Simulation summary

1. rhombohedral Na2AgPbCl6 (space group R3), neutral missing Cl atom (V_Cl) (site 2 of 2), 30-atom cell: r²SCAN+rVV10 near-Fermi-level density of states (DOS, window half-width ≈ 0.4 eV) 0.259 states/eV per atom
2. hexagonal Nb2W5C2N5 (space group P-6m2): WC near-Fermi-level density of states (DOS, window half-width ≈ 0.4 eV) 0.344 states/eV per atom
3. tetragonal Be12Pd (space group I4/mmm): r²SCAN+rVV10 near-Fermi-level density of states (DOS, window half-width ≈ 0.4 eV) 0.151 states/eV per atom
4. trigonal Pt5Cu7 (space group P3m1), substitutional Li on the Cu site (Li_Cu) (site 6 of 7), 14.3% Li: PBEsol near-Fermi-level density of states (DOS, window half-width ≈ 0.4 eV) 0.490 states/eV per atom
5. Ag8Ga (space group I4/mmm), neutral H interstitial, 27-atom cell: PBEsol near-Fermi-level density of states (DOS, window half-width ≈ 0.4 eV) 0.257 states/eV per atom
6. orthorhombic LaIrPtGa2 (space group Cmme): HSE06 near-Fermi-level density of states (DOS, window half-width ≈ 0.4 eV) 0.398 states/eV per atom
7. tetragonal MgYSn2 (space group I-42m), neutral missing Sn atom (V_Sn) (10-fold site), 32-atom cell: TM near-Fermi-level density of states (DOS, window half-width ≈ 0.4 eV) 0.377 states/eV per atom
8. monoclinic Pt7Cu5 (space group C2), substitutional Ga on the Pt site (Ga_Pt) (site 3 of 5), 1 in 21: HSE06 near-Fermi-level density of states (DOS, window half-width ≈ 0.4 eV) 0.525 states/eV per atom
9. tetragonal Sc2ZrPd3 (space group P4/mmm), neutral interstitial B atom (B_i), 24-atom cell: r2SCAN near-Fermi-level density of states (DOS, window half-width ≈ 0.4 eV) 0.647 states/eV per atom
10. Cs2NbClI5 (space group I4mm), Br substituting for Cl, 1 in 4: PBEsol near-Fermi-level density of states (DOS, window half-width ≈ 0.4 eV) 0.751 states/eV per atom
11. Sc2Pt2Ga (space group Immm): vdW-DF3-opt2 near-Fermi-level density of states (DOS, window half-width ≈ 0.4 eV) 0.674 states/eV per atom
12. hexagonal CaCu2Zn3 (space group P6/mmm), substitutional Y on the Ca site (Y_Ca), 1 in 6: r²SCAN+SOC near-Fermi-level density of states (DOS, window half-width ≈ 0.4 eV) 0.432 states/eV per atom